- CoCp2 adsorbed on bare rutile SnO2(110), undissociated, 0.78 molecules/nm²: RPBE-D3//r2SCAN+rVV10 (remark: not checked against measurements; a self-trapped state could be lower; the gap nearly closes, so it's sensitive to the cell and method; depends on the slab's thickness) ΔE_ads (negative means binding) -2.40 eV
- H interstitial defect in the vicinity of the nitrided SiO2/4H-SiC{0001} polar-face interface, 3.5 Å inside amorphous SiO2 from interface 1 between nitrided SiO2 and the (0001) Si face of 4H-SiC, coordinated by 1 C (q = +1) or 1 Si (q = -1): TASK (remark: one site in one model; one charge is only metastable; its depth differs with its charge; the same calculation in HSE06 missed its lab check) +1/0 trap level above the valence band edge of 4H-SiC 4.02 eV
- 1T-TiS2 monolayer, free-standing, with adjacent upper-face and lower-face S vacancies at minimum separation and one Y atom, at the site of strongest binding: r2SCAN+rVV10 (remark: the spin state depends on the k-mesh) Hirshfeld magnetic moment of Y 0.06 Bohr magnetons, total magnetic moment 5 Bohr magnetons
- amorphous HfO2 with 6.7 OH per nm², reaction O-H* + Hf(OtBu)4 → O-Hf(OtBu)3* + tBuOH (Hf(OtBu)4 = tetrakis(tert-butoxo)hafnium) at a full inhibitor layer of (dimethylamino)trimethylsilane (bound by SiMe3(NMe2) + H* → SiC3H9* + C2H7N; 2.5 per nm²), 1.19 nm² cell, gas at 10 Pa: transition-state theory on optB88-vdW//r2SCAN+rVV10 (remark: not checked against measurements; a surface atom is drawn up, over an unknown barrier; crowded by its periodic images; from a constrained structure, not a true saddle; one patch of a glass that a learned potential made; the top may be a constrained point on the way into the layer; with estimated vibrations) Arrhenius activation energy at 250 °C, relative to the adsorbed state 1.24 eV, decadic logarithm of the rate coefficient in s⁻¹ for reaction out of the adsorbed state at 250 °C -3.2
- bilayer-stepped 4H-SiC(0001), otherwise H-saturated, reaction H(g) + F* → HF(g) (abstraction by a radical) at a surface C atom at a step's edge, with an H-terminated C neighbour, 2.62 nm² supercell: HSE06-D3(BJ)//r2SCAN+rVV10 (remark: not checked against measurements) adsorption energy before reaction (negative if bound) -0.03 eV, E_rxn (separated products vs. separated reactants) -1.83 eV, energy change from separated reactants to products still adsorbed on the surface -2.01 eV, product desorption energy 0.17 eV
- amorphous SiCN:H dielectric whose H atomic fraction is 39% (represented by Si36N22C28H54), reaction Si-CH3 + H2O → Si-OH + CH4 of one molecule with one Si-CH3 bond, at one 1.85 Å bond picked for a low product, with the attacked Si bonded to 2 N and 2 C, and the leaving C to 3 H and 1 Si at angles of 108°, 110° and 114° to the bond, at the transition state: r2SCAN+rVV10 (remark: the glass is a bond-switching model) imaginary frequency (rest of the glass fixed) 1044 1/cm, Si···C separation of the attacked centre and the leaving atom 2.17 angstrom, interatomic distance from the attacked Si center to the O of the reacting molecule 1.92 angstrom, distance of the transferred hydrogen atom from the molecule's oxygen atom 1.18 angstrom, distance of the transferred hydrogen atom from the leaving carbon atom 1.38 angstrom
- gas-phase elimination of an atomic chlorine anion from MoCl3Br2⁻ to leave MoCl2Br2: ωB97M-V//ωB97X-D3(BJ) (remark: not checked against measurements) energy of dissociation at 0 K 2.56 eV
- In (indium) (space group I4/mmm), body-centred tetragonal structure, in tension along [110], other stresses relaxed: DFT (r2SCAN) (remark: in r2SCAN the structure is unstable, or nearly so, even before it's strained; past the peak, where the crystal may have given way) elastic strain energy per atom under a tensile strain of 2.8% 0.8 meV per atom
- the aqueous cleavage of the Si-Si bond of Si(OSiH3)2(SiH3)-SiH3 (a cluster model of silicon under its native oxide) by water, 3 further explicit waters, in pure water, direct path with no adduct: ωB97M-V/SMD//B3LYP-D4 (remark: this method missed its lab check) Gibbs free energy of activation ΔG‡ at 25 °C for the greatest climb from the reactants or any previously reached minimum 89.9 kJ/mol, log₁₀(k_TST/s⁻¹) per bond (pure H₂O, 25 °C) -3.0
- bare RuAl(110) surface, surface Ru atom (bonded to 6 Al and 4 Ru, and to Br of the adsorbate; level with the adsorbate-free surface's top heavy atom; one of 3 alike) beside reacted SiBr4 (split into BrSi (on Ru), 2 × Br (on Al and Ru) and Br (on Ru)), coverage = 1.00/nm2: RPBE ΔSCF on r2SCAN+rVV10 geometries (remark: its lab check passed, but had no case like this; its calibration, in a metal, may not carry over; other products may be lower) Ru 3d5/2 core-level binding energy (CLBE, Fermi-level reference, aligned to one measured peak) 278.76 eV
- clean Si(001)-2×1, strained by +3.0% in its plane, reaction Ga (adatom) + Si (top layer) → Ga (top layer) + Si (adatom) (an adatom's exchange into the top layer), 2.51 nm² cell: HSE06-D3(BJ)//r2SCAN+rVV10 (remark: not checked against measurements; a bare dimer is flat rather than buckled in some state; on this stretched face a flat dimer may be lower) energy of the products relative to the reactants 0.03 eV
- Al (space group Fm-3m), W-N pair (W on Al's site and interstitial N), 108-site supercell, 2.08 Å apart, sharing no host neighbours, N beside 3 Al: DFT (r2SCAN) V_rel(pair) − ΣV_rel(isolated defects) 2.5 Å³, max. displacement of a matrix atom 0.15 angstrom, QTAIM atomic charge q(W) -2.60 e, shortest W-Al interatomic distance 2.69 angstrom, off-center displacement of W 0.16 angstrom, QTAIM atomic charge q(N) -2.25 e
- α-cristobalite SiO2(101) with 4.9 single Si-OH groups per nm², reaction O-H* + Mn(EtCp)2 → O-Mn(EtCp)* + EtCpH (first ligand exchange), surface supercell of 1.63 nm²: r2SCAN+rVV10 (remark: this method missed its lab check on barriers; a higher saddle may lie on the way; a spin crossing wasn't calculated; the gas's spin state is unsure) transition-state energy relative to the separated reactants -0.68 eV
- HF-promoted hydrolytic cleavage of the B–F bond in the [B(OH)3-F]⁻ anion in water, dissociative reaction path, 1 M etchant, 3 added explicit waters: DLPNO-CCSD(T)/CBS//B3LYP-D4 plus ωB97M-V/SMD solvation (remark: this method missed its lab check) ΔG of the reactant complex vs. separated reactants (25 °C) 9.6 kJ/mol, Gibbs energy of the first transition state relative to the separated reactants (B-F breaks and H transfer, 25 °C) 43.2 kJ/mol, Gibbs energy of the first intermediate relative to the separated reactants (with the bond broken and nothing in its place, 25 °C) 0.4 kJ/mol, ΔG(separated reactants → TS2) at 25 °C with 2 H transfers in TS2 41.3 kJ/mol, Gibbs free energy of the second intermediate (bond cleaved, nothing in its place) relative to the separated reactants at 25 °C -0.9 kJ/mol, G_rel of the 3rd TS (B-O bond-forming step, T = 25 °C, zero at separated reactants) 36.3 kJ/mol
- aqueous cleavage of the Si-O bond of Si(OSi(OH)3)2F-OSi(OH)3 (a cluster model of SiO2) by H3PO4, 3 additional explicit water molecules, 1 M etchant, associative mechanism: ωB97M-V/C-PCM//B3LYP-D4 (remark: this method missed its lab check) ΔG of the reactant complex vs. separated reactants (25 °C) -1.0 kJ/mol, free energy of the Si–O bond-forming transition state TS1 relative to the isolated reactants at 25 °C 47.5 kJ/mol, ΔGIM relative to the sum of the isolated reactants (adduct intermediate, T = 25 °C) 45.9 kJ/mol, ΔG‡ of the second TS (Si–O scission with H transfer, 25 °C) measured from the separated reactants 81.5 kJ/mol, ΔG(separated reactants → product complex) at 25 °C 26.9 kJ/mol
- N vacancy with added F near the interface of SiO2 on the polar faces of GaN, 1.3 Å deep in GaN, interface 1, Ga-face (0001) GaN/SiO2: TASK (remark: one site in one model; its depth differs with its charge; the same calculation in HSE06 missed its lab check) E(+2/0) − EV, with EV of GaN 1.72 eV
- O atom loss from gaseous TiOF2 to form TiF2: B2GP-PLYP-D3(BJ)//ωB97X-D3(BJ) (remark: not checked against measurements) bond cleavage energy at 0 K 6.94 eV
- the gas-phase reaction RhCl(PF3)2 → Rh(PF3)2 + Cl: a collision-limit estimate on PBE0-D3(BJ) (remark: not checked against measurements) log₁₀ of the upper-bound high-pressure-limit rate coefficient in s⁻¹ at 200 °C -22.2, log₁₀ of the upper-bound high-pressure-limit rate coefficient in s⁻¹ at 300 °C -15.3, log₁₀ of the upper-bound high-pressure-limit rate coefficient in s⁻¹ at 400 °C -10.4
- threefold-coordinated Si atom bonded to two Si and one O, close to the interface of HfO2/SiO2 on Si(001), 0.6 Å into the Si from interface 1, the upper (001) face of Si against SiO2, total charge 0, reaction: Si-H → H in one of that atom's back bonds: hybrid DFT (HSE06) (remark: one path at one site in one model; the end is hardly a minimum; this method missed its lab check) reverse reaction barrier 0.01 eV, energy change of the reaction (products minus reactants) 2.18 eV
- Hf0.5Zr0.5O2:Sc (Pca2₁, 6.25% cation-site substitution, 1.56% of O sites vacant for charge balance), (111) film, +1% biaxial strain, one Hf15Zr15Sc2O63 SQS: DFT (PBEsol) (remark: not checked against measurements) average low-frequency dielectric constant at constant strain 25.3, static dielectric constant perpendicular to the film plane at constant strain 24.2, average high-frequency dielectric constant ε∞ 5.27, ε11^S (static, a = long axis) 21.7, static relative permittivity εr along the b axis at constant strain 27.1, εcc(0) at fixed strain, c being the polar axis 27.0
- gas-phase dissociative ionization e⁻ + Ga(OEt)2 → Ga(OEt) + OEt⁺ (rearranged) + 2 e⁻: r2SCAN-D4//ωB97X-D3(BJ) (remark: not checked against measurements) thermodynamic threshold energy at 0 K 8.00 eV
- corundum (alumina), P on the O site, charge +1, atom: O with 1 P at 1.84 Å and 3 Al at 1.92 to 2.09 Å, 1.8 Å from the defect: DFT (r2SCAN) ground-state Bader charge of O -1.57 e, Bader charge difference Δq of O (defective minus pristine crystal) 0.10 e
- O vacancy in amorphous In–Zn–O with a cation ratio In:Zn of 1:2, mean over samples: DD-PBE0 + transition-state theory with r2SCAN prefactors (remark: a learned potential made the glass; not checked against measurements) diffusion activation energy of the defect (charge state +2, 100–400 °C) 1.19 eV
- single gas-phase pair of neutral B and Cd atoms, lowest electronic state found, head-on collision, vs. center-of-mass energy: scalar-relativistic MP2 (remark: not checked against measurements) r_min(E = 1 eV) 1.806 angstrom, r_min(E = 3 eV) 1.611 angstrom, r_min(E = 10 eV) 1.341 angstrom, r_min(E = 30 eV) 1.075 angstrom, r_min(E = 100 eV) 0.812 angstrom, r_min(E = 300 eV) 0.605 angstrom